Computed values

clean C54-TiSi2(001), surface Ti atom (bonded to H and 8 Si, and to C of the adsorbate; level with the adsorbate-free surface's top heavy atom; one of 2 alike) beside intact adsorbed Ti(OiPr)4, surface coverage 0.64 nm⁻² / r2SCAN+rVV10 (remark: the thin slab distorts; the surface is metastable, as it has a lower form) / internuclear distance of the titanium-hydrogen bond: 2.15 angstrom / shortest Ti–Si bond: 2.55 angstrom / max. Ti-Si bond distance: 2.86 angstrom / d(Ti–C_ads): 2.73 angstrom
bare TiN(100) surface, surface Ti atom (bonded to H and 5 N; 0.1 Å above the adsorbate-free surface's top heavy atom) beside the adsorbed product of the step BH3 → BH2* + H*, surface coverage 0.86 nm⁻² / r2SCAN+rVV10 (remark: the product may have lower forms) / internuclear distance of the titanium-hydrogen bond: 1.76 angstrom / shortest Ti–N bond: 2.11 angstrom / max. Ti-N bond distance: 2.23 angstrom
adsorbate-free Ti(0001), surface Ti atom (bonded to H and 9 Ti, and to Si of the adsorbate; 0.1 Å above the adsorbate-free surface's top heavy atom) beside the adsorbed product of the step SiH4 → SiH3* + H*, surface coverage 0.84 nm⁻² / r2SCAN+rVV10 (remark: the product may have lower forms) / internuclear distance of the titanium-hydrogen bond: 1.94 angstrom / smallest bonded Ti–Ti distance: 2.81 angstrom / longest Ti-Ti bond distance: 2.99 angstrom / d(Ti–Si_ads): 2.58 angstrom